Computed values

According to r²SCAN+rVV10, a freestanding (001)-oriented tetragonal ZrO2 (P42/nmc) thin film with a thickness of 6 cation layers (indexed using lattice parameters 3.6, 3.6 and 5.2 Å, applied biaxial strain of -3%, nothing adsorbed) (remark: not checked against measurements) has a separation of cation layers 1 and 2 (layer 1 outermost, mean of the two faces) of 2.694 Å, a separation of cation layers 2 and 3 (layer 1 outermost, mean of the two faces) of 2.666 Å and a separation of cation layers 3 and 4 (layer 1 outermost, mean of the two faces) of 2.658 Å.
At the r²SCAN+rVV10 level, a freestanding (100)-oriented tetragonal HfO2 (P42/nmc) thin film with a thickness of 12 cation layers (indexed with a = 3.6 Å, b = 3.6 Å, c = 5.2 Å, no adsorbates) (remark: not checked against measurements; it may have no barrier to the lower form; only metastable) shows a cation sublattice layer spacing L1–L2 (L1 at the face with the higher vacuum level E_vac) of 1.497 Å, a cation sublattice layer spacing L2–L3 (L1 at the face with the higher vacuum level E_vac) of 1.957 Å, a cation sublattice layer spacing L3–L4 (L1 at the face with the higher vacuum level E_vac) of 1.710 Å, a cation sublattice layer spacing L4–L5 (L1 at the face with the higher vacuum level E_vac) of 1.853 Å, a cation sublattice layer spacing L5–L6 (L1 at the face with the higher vacuum level E_vac) of 1.702 Å and a cation sublattice layer spacing L6–L7 (L1 at the face with the higher vacuum level E_vac) of 1.912 Å.
At the r²SCAN+rVV10 level, an isolated slab with 8 metal-atom layers built from bulk ferroelectric Pca21 Hf0.5Zr0.5O2 in the (110) orientation (polar c axis, alternating Hf/Zr planes, 2 × (O → 2 F) per 37 Å² surface cell on each side) (remark: not checked against measurements) shows a separation of cation layers 1 and 2 (layer 1 outermost, mean of the two faces) of 1.636 Å, a separation of cation layers 2 and 3 (layer 1 outermost, mean of the two faces) of 2.024 Å, a separation of cation layers 3 and 4 (layer 1 outermost, mean of the two faces) of 1.616 Å and a separation of cation layers 4 and 5 (layer 1 outermost, mean of the two faces) of 2.035 Å.